First-principles data

hybrid DFT (HSE06) run on cubic nickel disilicide [Fm-3m], iridium incorporated on the silicon sublattice, 1 out of 16 finished: electronic DOS in a window of about ±0.4 eV centered on the Fermi energy = 0.235 states/eV per atom
DFT (r2SCAN) run on trigonal Pt3Bi4Te2 [P31m], bromine incorporated on the tellurium sublattice, 1 out of 6 finished: electronic DOS in a window of about ±0.4 eV centered on the Fermi energy = 0.427 states/eV per atom
hybrid DFT (HSE06) run on cubic TiRh7 [Fm-3m] finished: electronic DOS in a window of about ±0.4 eV centered on the Fermi energy = 0.711 states/eV per atom
DFT-PBEsol run on trigonal Nb3V8Al [P3m1], titanium incorporated on the vanadium sublattice (site 2 of 4), 1 out of 24 finished: electronic DOS in a window of about ±0.4 eV centered on the Fermi energy = 1.128 states/eV per atom
DFT (r2SCAN) run on hexagonal zirconium monotelluride [P-6m2] finished: electronic DOS in a window of about ±0.4 eV centered on the Fermi energy = 0.234 states/eV per atom
HSE12s run on tetragonal Nb2MoNi [P4/mmm], titanium incorporated on the niobium sublattice, 1 out of 16 finished: electronic DOS in a window of about ±0.4 eV centered on the Fermi energy = 0.610 states/eV per atom
DFT-PBEsol run on cubic Y6In2O [Fm-3m] finished: electronic DOS in a window of about ±0.4 eV centered on the Fermi energy = 0.870 states/eV per atom
DFT-PBEsol run on orthorhombic IrRh [Pmmn], neutral vacancy on the rhodium sublattice, 32-atom supercell finished: electronic DOS in a window of about ±0.4 eV centered on the Fermi energy = 1.081 states/eV per atom